Computed values

| crystal | symmetry | system | functional | remark | result |
|---|---|---|---|---|---|
| 4H-SiC | P63mc | S on C's site next to interstitial C, on the hexagonal site of C, net spin 0 μB at charge 0 and 1 μB at charge -1 | HISS | it has rearranged away from the named sites | ΔQ (0/-1) 1.13 amu^½ Å; largest atom displacement on changing charge state, 0/-1 0.14 Å |
| c-Si | - | substitutional Se complexed with interstitial Cl (Se_Si–Cl_i), net spin 0 μB at charge +1 and 1 μB at charge 0 | r2SCAN meta-GGA | it has rearranged away from the named sites; depends on the cell's size | ΔQ (+1/0) 0.39 amu^½ Å; largest atom displacement on changing charge state, +1/0 0.03 Å |
| α-Al2O3 | R-3c, no. 167 | interstitial Pt (Pt_i), net spin 0 μB at charge 0 and 1 μB at charge -1, in a metastable form at charge 0 | HISS | one charge is never the lowest (negative U) | ΔQ (0/-1) 7.74 amu^½ Å; largest atom displacement on changing charge state, 0/-1 0.65 Å |